First-principles data

Q: What does PBE0-D3(BJ) give for the gas-phase reaction WBr4 + SiH4 → WHBr3 + SiH3Br (remark: not checked against measurements)?
A: The reaction enthalpy at 298 K is 36.7 kJ/mol and the entropy of reaction at 298 K and 1 bar is 35 J/(mol K).